DFT results

Task: estimate the HSE06 on r²SCAN geometries result for the I1-type BSF on (0001) in ZnO (P63mc) (under 3% compressive strain along the plane's normal, counting the work against that constant stress) (remark: not checked against measurements).
Answer: fault energy per unit area 53.3 mJ/m²

Q: What does r²SCAN ΔSCF give for an O atom (of a hydroxyl; neighbours In at 2.13 Å (which has 5 O), In at 2.17 Å (6 O); H at 0.985 Å; 0.98 Å from the defect) at an O vacancy holding two H (charge 0; as one H on metal and a hydroxyl; the missing O was bonded to 3 In; nearest metals In at 2.0 Å, In at 2.1 Å, In at 2.3 Å, Zn at 3.0 Å and Zn at 3.2 Å) in amorphous InGaZnO4 (remark: a learned potential made the glass; it may ionize in a larger cell; includes a lasting rearrangement of the glass)?
A: The XPS chemical shift ΔEb of the O 1s level relative to its mean in the defect-free film is 1.10 eV.

Q: What does r²SCAN+rVV10 give for isolated Nb atom on a suspended pristine 1T-SnS2 monolayer (where it lands) (remark: the spin state depends on the k-mesh)?
A: The site-projected moment of Nb (Hirshfeld scheme) is 1.44 μB and the net spin moment is 3 μB.

Task: estimate the B2GP-PLYP-D3(BJ)//ωB97X-D3(BJ) result for the gas-phase dissociative ionization e⁻ + ClO2 → ClO + O⁺ + 2 e⁻ (remark: not checked against measurements).
Answer: thermodynamic energy threshold E_thr at 0 K 16.13 eV

Task: estimate the optB88-vdW//rev-vdW-DF2 result for AlHF2/Al3Ti(110) (Al-terminated) (remark: the same calculation in rev-vdW-DF2 missed its lab check on binding energies).
Answer: harmonic free energy of adsorption at 10 Pa and 200 °C -0.56 eV, harmonic free energy of adsorption at 10 Pa and 300 °C -0.30 eV and harmonic free energy of adsorption at 10 Pa and 400 °C -0.04 eV

Q: What does DLPNO-CCSD(T)/CBS//B3LYP-D4 plus ωB97M-V/SMD solvation give for the aqueous cleavage of the Si-C bond of Si(OH)3-CH2NH2 (a cluster model of a low-k film, as made or after a plasma) by water (3 further explicit waters, in pure water, associative path) (remark: this method missed its lab check)?
A: The Δ‡G at 25 °C (greatest increase from the reactants or any preceding local minimum) is 104.7 kJ mol⁻¹ and the base-10 logarithm of the per-bond Eyring rate (s⁻¹) in neat water at 25 °C is -5.6.

Q: What does PBEsol give for Si-doped wurtzite Al0.75Sc0.25N with Si on 6.25% of cation sites and charge-compensating vacancies on 2.08% of cation sites ((0001) film at +3% biaxial strain, one quasi-random Al32Sc12Si3N48 cell) (remark: the same calculation in r2SCAN+rVV10 missed its lab check; functionals disagree widely)?
A: The thickness-mode electromechanical coupling coefficient kt² is 48.7 %.

Task: estimate the r²SCAN result for an O atom (bonded to 1 In, 2 Ga and 1 Zn; 3.59 Å from the defect) at an O vacancy holding one H (charge +1; as H on metal; the missing O was bonded to 2 In, 1 Ga and 1 Zn; nearest metals In at 2.1 Å, In at 2.2 Å, Ga at 2.2 Å, Zn at 2.6 Å and Zn at 3.6 Å) in a-InGaZnO (In:Ga:Zn = 1:3:2) (remark: such values missed their lab check; a learned potential made the glass).
Answer: nuclear quadrupole coupling constant C_Q of ¹⁷O 2.57 MHz and η (EFG) 0.71

Q: What does r²SCAN give for the bcc Mo(110)/TaN(111)/bcc Mo(110) junction with 11 atomic layers of Ta-terminated rock-salt TaN (listed from the bottom up, matched at 6:5:6 surface cells, strained by up to 0.9%, each crystal's close-packed rows turned from the last one's by 19° then 19°) (remark: an idealized interface)?
A: The interfacial interlayer distance at the lower Mo/TaN interface is 2.39 Å, the shortest Mo-N distance across the bottom TaN/Mo interface is 3.75 Å and the shortest Mo-Ta distance across the bottom TaN/Mo interface is 2.63 Å.

Q: What does transition-state theory on optB88-vdW//r²SCAN+rVV10 give for tricarbonyl(trimethylenemethane)ruthenium adsorbed on a full inhibitor layer of pyridine (bound by pyridine → C5H4N* + H*; 3.8 per nm²) on clean TiSi2(001) with the C54 structure (1.57 nm² cell) (remark: not checked against measurements; the slab has a lower form; with estimated vibrations)?
A: The molecular desorption activation energy from the local Arrhenius slope at 250 °C is 0.70 eV, the log10 of the first-order rate constant for molecular desorption in s⁻¹ at 150 °C is 9.2, the log10 of the first-order rate constant for molecular desorption in s⁻¹ at 250 °C is 10.8 and the log10 of the first-order rate constant for molecular desorption in s⁻¹ at 350 °C is 11.9.

Task: estimate the ωB97M-V//ωB97X-D3(BJ) result for the gas-phase dissociation SiFCl2⁻ → SiFCl + Cl⁻ (remark: not checked against measurements).
Answer: dissociation energy (T = 0 K) 1.94 eV

Task: estimate the r²SCAN-D4//ωB97X-D3(BJ) result for gaseous Zn(NHMe)2 (name: bis(methylamido)zinc) (remark: not checked against measurements).
Answer: vertical ionization energy 7.56 eV and adiabatic ionization potential 7.27 eV

Task: estimate the DD-r²SCAN result for the H_i–Ge_Ga center in alpha-GaN (net spin 0 μB at charge +2 and 1 μB at charge +1, in a metastable form at charge +2) (remark: one charge is never the lowest (negative U); the pair isn't bound at some charges; from an extrapolated curve; such barriers missed their lab check, and real ones can be far lower).
Answer: classical electron capture barrier at charge +2 from the configuration coordinate diagram 0.08 eV, Marcus barrier for conduction-band electron capture by the +2 charge state 0.02 eV and Marcus barrier for hole capture in charge state +1 0.10 eV

Q: What does ωB97M-V/SMD//B3LYP-D4 give for the first intermediate in the aqueous cleavage of the Si-O bond of Si(OH)3-OH by water (helped by H3PO4) (3 further explicit waters, etchant at 1 mol/L, associative path; at this point: adduct)?
A: The bond order (Wiberg) of the Si–O linkage to the departing fragment is 0.44, the partial charge on the central Si from IAO population analysis is 1.90 e and the leaving O atom charge (IAO) is -0.71 e.

Q: What does r²SCAN with spin–orbit coupling + Boltzmann transport with a constant mean free path give for TiAs2 (Pnnm) (r2SCAN structure, axes c < a < b) (remark: the same calculation in r2SCAN missed its lab check; so anisotropic that a polycrystal's value can lie far from the mean)?
A: The apparent carrier conc. n_Hall at 295 K (from magnitude of avg. RH) is 0.361 ×10²² cm⁻³ and the μH/λ at 295 K (mean free path λ in nm) is 2.80 cm² V⁻¹ s⁻¹.

Task: estimate the PBE0-D3(BJ) result for the gas-phase reaction Ir(acac)(chd) + H2 → IrH(chd) + Hacac (acac: acetylacetonato, chd: 1,3-cyclohexadiene) (remark: not checked against measurements).
Answer: heat of reaction at 298 K (ΔH, negative if exothermic) 148.1 kJ mol⁻¹ and reaction entropy at 298 K and 1 bar 85 J/(mol K)